Compound & Symmetry & Theory & Result \\
\hline
K2(PF6)Br & C2/m & HSE06 & calculated smallest direct band-gap energy E$_{g}$,dir 5.95 eV; bandgap calculated with spin–orbit coupling (SOC) 5.80 eV; calculated direct band gap with SOC 5.80 eV \\
Bi$_{3}$AsO$_{7}$ & No. 20 & r2SCAN & calculated smallest direct band-gap energy E$_{g}$,dir 2.52 eV; bandgap calculated with spin–orbit coupling (SOC) 1.90 eV \\